| crystal | symmetry | case | theory | result |
|---|---|---|---|---|
| Mg2Zr2Zn15 | R-3m, rhombohedral | - | r²SCAN | volume 15.2 Å³ per atom |
| BiNiNpO6 | P-31c, trigonal | - | r2SCAN+U | ab-plane hole mass 2.8 m0; mh* (∥ c) 0.98 m0 |
| Ta3VMoSe10 | R3m | - | r2SCAN+rVV10 | centre of gravity of the occupied Se 4p states with respect to the Fermi energy -3.20 eV |
| LiLaS2 | P21/c | - | r²SCAN | La 5d orbital occupancy per atom 1.7; La 4f orbital occupancy per atom 0.2; mean energy of the filled lanthanum 4f states measured from the valence band edge -1.41 eV; S 3p orbital occupancy per atom 4.9; mean energy of the filled sulfur 3p states measured from the valence band edge -1.85 eV |
| Co2RuIr9 | P4/mmm | 99Ru Mössbauer spectrum | r²SCAN | Ru isomer shift relative to Ru metal -0.17 mm/s; Ru quadrupole coupling constant -0.04 mm/s; electric field gradient (EFG) Vzz at ruthenium nuclei -0.54 ×10²¹ V/m²; EFG asymmetry parameter η at the Ru site 0.17 |
| Fe2Co4Zn2C | I4/mmm | - | r²SCAN | electronic density of states at the Fermi level N(EF) 0.26 per eV per atom |
| HfZrP | Pnma, orthorhombic | - | r²SCAN | Hf 5d orbital occupancy per atom 3.2; centre of gravity of the occupied Hf 5d states with respect to the Fermi energy -2.04 eV; Zr 4d orbital occupancy per atom 3.1; centre of gravity of the occupied Zr 4d states with respect to the Fermi energy -1.90 eV; P 3p orbital occupancy per atom 3.7; centre of gravity of the occupied P 3p states with respect to the Fermi energy -4.12 eV |
| thallium(I) molybdate | C2, monoclinic | - | r²SCAN | pressure coefficient of the band gap dE_g/dP -172 meV/GPa; calculated derivative of the band gap with respect to ln V 3.87 eV; calculated volume deformation potential of the minimum direct band gap 3.84 eV; inverse volume compressibility 22.5 GPa |